Computed values

r2SCAN+D3(BJ)-ATM+SOC predicts that tetragonal SiYZn (space group I4_1md) has an energy of formation of -0.74 eV per atom.
PET-OMat-S (machine-learned potential) predicts that tetragonal PtScY (space group P4/nmm) has an energy of formation of -0.92 eV per atom.
r2SCAN+rVV10 predicts that monoclinic HfPt3S3Se5 (space group Pm) (remark: doubtful: it includes the strain energy of another functional's geometry) has an energy of formation of -0.73 eV per atom.
MS2 predicts that BaPtSb2 (space group P2/m) has an energy of formation of -0.81 eV per atom.
r2SCAN meta-GGA predicts that triclinic CaLaNbO6Zn (space group P1) has an energy of formation of -3.01 eV per atom.
PET-MAD-S 1.6 (machine-learned potential) gives rhombohedral Cl6PdRa (space group R-3m) an energy of formation of -1.48 eV per atom.
BEEF-vdW gives BaSrCa2Au4Ag4 (space group C2/m) (remark: doubtful: it includes the strain energy of another functional's geometry) an energy of formation of -0.54 eV per atom.
SOGGA11 gives orthorhombic N2SSc3 (space group Immm) an energy of formation of -1.73 eV per atom.
HSE06 hybrid DFT gives tetragonal CuInLa4 (space group P4/mmm) (remark: doubtful: it relaxed to a cell whose proportions differ from the given one's by over 8%) an energy of formation of -0.23 eV per atom.
optB88-vdW gives CsAgPbF6 (space group P312) (remark: doubtful: it relaxed to a cell whose proportions differ from the given one's by over 8%) an energy of formation of -2.10 eV per atom.
DFT (PBEsol) gives Au2AgZn (space group P4/mmm) an energy of formation of -0.15 eV per atom.
PET-OMAD-S (machine-learned potential) gives rhombohedral AlB4N5 (space group R3m) an energy of formation of -1.16 eV per atom.
r2SCAN+rVV10 gives trigonal Ga2LaMgNi2 (space group P-3m1) an energy of formation of -0.49 eV per atom.
r2SCAN+D3(BJ)-ATM predicts that LaY2Sn (space group P4/mmm) has an energy of formation of -0.38 eV per atom.
r2SCAN+rVV10 predicts that orthorhombic As2GaN2Sb3 (space group Amm2) (remark: doubtful: it includes the strain energy of another functional's geometry) has an energy of formation of 0.33 eV per atom.
r2SCAN meta-GGA gives tetragonal ordered Hg0.8Cd0.2S (space group I-4m2) an energy of formation of -0.35 eV per atom.
r2SCAN+SOC gives tetragonal Ba2F5Fr (space group I4/mmm) an energy of formation of -3.68 eV per atom.
r2SCAN meta-GGA predicts that HgCdSeTe (space group I212121) has an energy of formation of -0.42 eV per atom.
DFT-LDA gives triclinic As2B4GaP2Sb (space group P1) (remark: doubtful: it includes the strain energy of another functional's geometry) an energy of formation of -0.06 eV per atom.
BEEF-vdW predicts that triclinic Ag3Au3Fr2S4 (space group P-1) has an energy of formation of -0.54 eV per atom.
MACE-MPA-0 (machine-learned potential) gives orthorhombic Ag2Se3Ti (space group Imm2) an energy of formation of -0.54 eV per atom.
r2SCAN+D3(BJ)-ATM predicts that trigonal F6Li2Ti (space group P-31m) has an energy of formation of -3.52 eV per atom.
r2SCAN meta-GGA gives tetragonal CsNaO4Se (space group I-4) an energy of formation of -1.50 eV per atom.
DFT-LDA gives tetragonal Cl6KNaZr (space group I-4) an energy of formation of -2.23 eV per atom.
OFR2 gives Y2AgAl7 (space group P-4m2) an energy of formation of -0.32 eV per atom.
rSCAN gives cubic AgMgPtSc (space group F-43m) (remark: doubtful: it includes the strain energy of another functional's geometry) an energy of formation of -0.74 eV per atom.
PET-OMAD-S (machine-learned potential) gives monoclinic BaCs2Se4Zn2 (space group C2/m) an energy of formation of -1.18 eV per atom.
DFT (PBEsol) gives In4PAsSb2 (space group Cm) an energy of formation of -0.10 eV per atom.
MACE-MPA-0 (machine-learned potential) predicts that cubic Au3Cd (space group Pm-3m) has an energy of formation of -0.13 eV per atom.
vdW-DF3-opt2 predicts that tetragonal MgSc2Ti (space group P4/mmm) has an energy of formation of 0.00 eV per atom.
optB86b-vdW gives rhombohedral Ge3S2SeTe3 (space group R3) (remark: doubtful: it includes the strain energy of another functional's geometry) an energy of formation of -0.11 eV per atom.
DFT (PBEsol) gives trigonal OsV2 (space group P-3m1) an energy of formation of -0.36 eV per atom.